Simulation summary

Si0.5Ge0.5(100)-(2×1), with one H on each dimer atom, etch step (*Si)2(*SiH)Ge(OH) + H2O(g) + H2O(g) → (*Si)2Ge(OH)2 + *SiH2 + H2O(g) (H2O breaking the Ge-Si dimer bond, with a second H2O as the proton's relay), at the Ge that starts bonded to O at 1.81, Si at 2.40, Si at 2.41 and Si at 2.46 Å, whose 2.46 Å bond breaks, 1.22 nm² cell by HSE06-D3(BJ)//r²SCAN+rVV10 (remark: not checked against measurements; one random arrangement of the alloy) → simultaneous adsorption energy of both reactant molecules (below zero when bound) -0.90 eV, net energy change from isolated reactants to isolated products -0.22 eV, energy of the adsorbed products relative to the separated reactants -0.52 eV, desorption energy of the gas-phase product 0.30 eV